Q: What does r²SCAN give for AgCl4Cs5 [I4/mmm] (under uniaxial strain of -0.8% in the [001] direction)?
A: The calculated band gap is 1.7 eV.